Computed values

monoclinic GeMgO8P2 (C2/m, #12)
functional: DD-RSH-CAM
computed bandgap energy: 8.07 eV

RbAg2CuS2 (I4/mmm)
functional: MACE-MPA-0 (machine-learned potential)
remark: without LO-TO splitting
maximum zone-center phonon frequency (no LO-TO splitting): 416 cm^-1

MoNi (Pmma)
functional: HISS
electronic DOS in a window of about ±0.2 eV centered on the Fermi energy: 0.554 states/eV per atom
Fermi velocity averaged over the Fermi surface: 4.620 10⁵ m/s

Ga3AlN3As (Pm), -2.4% biaxial strain in the (001) plane
functional: DFT (PBEsol)
cell volume per atom: 13.1 A^3/atom

Cr3Si-type PtV3, -0.75% strain applied along the [110] axis
functional: DFT (PBEsol)
minimum optical phonon frequency ω_min at the Γ point (imaginary modes negative): 91.36 cm^-1

NiAs-type CoSb
functional: DFT-LDA
minimum optical phonon frequency ω_min at the Γ point (imaginary modes negative): 159.5 cm^-1

Na2MnSnBr6 (R3)
functional: HSE06 hybrid DFT
lattice constant a: 7.317 Å
lattice parameter c: 19.68 Å
crystallographic density Dx: 3.815 g cm⁻³
nearest-neighbor distance averaged over all atoms: 2.783 Å

triclinic Bi3Cs2RbSSe3Te2 (P1, #1)
functional: r2SCAN meta-GGA
total (electronic + ionic) dielectric constant: 44.1